DFT results

| Formula | System | Method | Remark | Impurity segregation energy with respect to a substitutional lattice site in bulk NiSi2 (negative if bound) [eV] |
|---|---|---|---|---|
| C1 (CaF2-type) NiSi2 with B substituted on Si sites at the Σ11 (113)[1-10] symmetric tilt grain boundary | substituting on the most compressed Si site, one solute atom per 0.72 nm² | DFT-r2SCAN | not checked against measurements | 0.27 |